Calculated properties

PtAu2 (C2/m) (-2.4% uniaxial strain along [100]) was studied in CHGNet 0.3.0 (machine-learned potential) (remark: without LO-TO splitting), where its highest phonon wavenumber at q = 0 (without LO–TO splitting) equals 117 cm⁻¹.

MgTiN2 (R-3m) (at 1.5 gigapascals) was studied in HSE, where its volumetric change equals -0.658 %.